DFT results

formula  system  theory  remark  result
amorphous In-Ga-Zn-O (In:Ga:Zn = 3:1:1)  O atom (bonded to 3 In at 2.00 to 2.07 Å), defect-free, quenched sample 7  r2SCAN with semicore states  such values missed their lab check; a learned potential made the glass  ¹⁷O NMR quadrupolar coupling parameter C_Q 5.25 MHz
amorphous gallium-zinc oxide (1:2 Ga:Zn)  O atom (bonded to 4 Zn at 1.87 to 2.32 Å), defect-free, quenched sample 6  r2SCAN with semicore states  such values missed their lab check; a learned potential made the glass  ¹⁷O NMR quadrupolar coupling parameter C_Q 3.85 MHz
amorphous In-Ga-Zn oxide (In:Ga:Zn = 2:3:1)  O atom (bonded to 2 In, 1 Ga and 1 Zn at 1.82 to 2.47 Å), defect-free, quenched sample 6  r2SCAN with semicore states  such values missed their lab check; a learned potential made the glass; the sign means little, as η is near 1  ¹⁷O NMR quadrupolar coupling parameter C_Q 2.87 MHz
amorphous In-Ga-Zn-O (In:Ga:Zn = 1:4:1)  O atom (bonded to 1 In, 1 Ga and 1 Zn; 3.28 Å from the defect) at an O vacancy holding one H (charge -1; as H on metal; the missing O was bonded to 1 In, 1 Ga and 1 Zn; nearest metals Ga at 1.5 Å, In at 1.8 Å, Zn at 2.3 Å, In at 3.4 Å and Ga at 3.6 Å)  LAK on r2SCAN geometries  such values missed their lab check; a learned potential made the glass; metals trap two of the electrons, and in HSE06 such forms are almost never as stable as charge +1  ¹⁷O NMR quadrupolar coupling parameter C_Q 4.30 MHz
amorphous In-Ga-Zn-O (In:Ga:Zn = 1:3:6)  O atom (bonded to 1 In, 2 Ga and 1 Zn; 3.91 Å from the defect) at interstitial H (charge -1; as H on metal; nearest metals Zn at 1.6 Å, Zn at 1.8 Å, Ga at 2.5 Å, Zn at 3.1 Å and Zn at 3.3 Å)  DFT (r2SCAN)  such values missed their lab check; a learned potential made the glass; usually not the lowest form at this charge  ¹⁷O NMR quadrupolar coupling parameter C_Q 3.23 MHz; electric field gradient asymmetry parameter 0.56
amorphous In-Ga oxide (In:Ga = 1:1)  O atom (bonded to 1 In and 2 Ga; 3.61 Å from the defect) at interstitial H (charge +1; as a hydroxyl; nearest metals Ga at 2.4 Å, Ga at 2.5 Å, Ga at 2.5 Å, Ga at 2.6 Å and In at 3.2 Å)  HSE06 on r2SCAN geometries  such values missed their lab check; a learned potential made the glass; the sign means little, as η is near 1  ¹⁷O NMR quadrupolar coupling parameter C_Q 5.40 MHz
amorphous gallium-zinc oxide (1:5 Ga:Zn)  O atom (bonded to 4 Zn; 3.75 Å from the defect) at interstitial H (charge -1; as a hydroxyl; nearest metals Zn at 2.3 Å, Zn at 2.3 Å, Zn at 2.4 Å, Zn at 2.4 Å and Zn at 2.5 Å)  DFT (r2SCAN)  such values missed their lab check; a learned potential made the glass; it may ionize in a larger cell; metals trap two of the electrons, and in HSE06 such forms are almost never as stable as charge +1; includes a lasting rearrangement of the glass; the sign means little, as η is near 1  ¹⁷O NMR quadrupolar coupling parameter C_Q 1.11 MHz; electric field gradient asymmetry parameter 0.95
amorphous gallium-zinc oxide (1:1 Ga:Zn)  O atom (bonded to 4 Zn; 2.98 Å from the defect) at an O vacancy holding one H (charge +1; as H on metal; the missing O was bonded to 1 Ga and 3 Zn; nearest metals Ga at 1.9 Å, Zn at 2.1 Å, Zn at 2.7 Å, Ga at 2.8 Å and Zn at 3.1 Å)  DFT (r2SCAN)  such values missed their lab check; a learned potential made the glass  ¹⁷O NMR quadrupolar coupling parameter C_Q 2.47 MHz; electric field gradient asymmetry parameter 0.31
amorphous In-Ga-Zn oxide (In:Ga:Zn = 5:1:6)  O atom (neighbours Ga at 1.86 Å (which has 3 O), Zn at 1.96 Å (4 O), Zn at 2.02 Å (5 O), Zn at 2.03 Å (5 O); 2.9 Å from the defect) at an O vacancy (charge 0; the missing O was bonded to 1 In, 1 Ga and 2 Zn; nearest metals Ga at 1.4 Å, Zn at 1.6 Å, Zn at 1.7 Å, In at 2.7 Å and Zn at 3.3 Å)  LAK on r2SCAN geometries  such values missed their lab check; a learned potential made the glass  ¹⁷O NMR quadrupolar coupling parameter C_Q -2.83 MHz; electric field gradient asymmetry parameter 0.76
amorphous gallium-zinc oxide (5:1 Ga:Zn)  O atom (bonded to 2 Ga and 1 Zn; 3.89 Å from the defect) at interstitial H (charge -1; as a hydroxyl; nearest metals Ga at 2.4 Å, Ga at 2.5 Å, Ga at 2.5 Å, Ga at 2.6 Å and Zn at 2.6 Å)  HSE06 on r2SCAN geometries  such values missed their lab check; a learned potential made the glass; metals trap two of the electrons; includes a lasting rearrangement of the glass  ¹⁷O NMR quadrupolar coupling parameter C_Q 6.04 MHz
amorphous indium-gallium oxide (2:1 In:Ga)  O atom (bonded to 2 In and 2 Ga; 2.51 Å from the defect) at an O vacancy holding two H (charge 0; as two H on metals; the missing O was bonded to 1 In and 2 Ga; nearest metals Ga at 1.9 Å, Ga at 2.0 Å, In at 2.5 Å, In at 3.1 Å and In at 3.3 Å)  HSE06 on r2SCAN geometries  such values missed their lab check; a learned potential made the glass  ¹⁷O NMR quadrupolar coupling parameter C_Q -2.41 MHz
amorphous InGaZnO4  O atom (bonded to 1 In and 2 Ga; 3.08 Å from the defect) at an O vacancy with one H 2.4 Å away (charge -1; as H on metal; the missing O was bonded to 3 In and 1 Ga; the metals nearest to the vacant site are Ga at 1.4 Å, In at 1.9 Å, In at 2.1 Å, In at 2.5 Å and Ga at 3.4 Å)  HSE06 on r2SCAN geometries  such values missed their lab check; a learned potential made the glass; it may ionize in a larger cell; metals trap two of the electrons, and in HSE06 such forms are almost never as stable as charge +1  ¹⁷O NMR quadrupolar coupling parameter C_Q 3.78 MHz